DFT results

Zr10CrW (P-1), -0.8% biaxial strain in the (001) plane by r²SCAN -> cell length a 5.742 Å, length of lattice vector b 6.731 Å, c 7.726 Å, density 7.432 g/cc, mean NN distance 2.834 Å, minimum first-shell coordination distance d_min of Zr 2.703 Å
LiTa3O8 (P21/c) by GGA-PBEsol (remark: doubtful: two programs disagree under PBEsol) -> electron effective mass m* 1.68 m_e
monoclinic MgZn3Hf4N8 (C2, #5) by RS-DDH -> computed lowest direct band-gap energy E_dir 3.623 eV
rhombohedral Cr3Nb4N7 (R-3m, #166), at 6 GPa by GGA-PBEsol (remark: doubtful: two programs disagree under PBEsol) -> net magnetic moment μ 0.47 μB/atom